DFT results

Task: estimate the RPBE result for B-decorated Σ27 (115)[1-10] STGB in face-centered cubic Cu (solute concentration per unit boundary area: 1.0 nm⁻²) (remark: the same calculation in r2SCAN missed its lab check; may depend on the cell's size).
Answer: segregation energy from its most stable site in bulk Cu (negative if bound) (most stable site) -0.83 eV

Q: What does DFT (r2SCAN) give for Al diffusion along the coincidence interface of Cu(001) with TiN(001) (coincidence-site match of 13:9 surface cells, θ = 33.7°, TiN strain 1.5%, 1.5%) (remark: this method missed its lab check; an idealized interface)?
A: The segregation energy from its most stable site in bulk Cu (negative if bound) is -0.21 eV.

Task: estimate the RPBE+D4 result for Al diffusion along the coincidence interface of Cu(111) with two sheets of 2H-MoS2 (coincidence-site match of 19:12 surface cells, θ = 6.6°, MoS2 strain -0.2%, -0.2%) (remark: the same calculation in r2SCAN missed its lab check; an idealized interface).
Answer: segregation energy from its most stable site in bulk Cu (negative if bound) 0.04 eV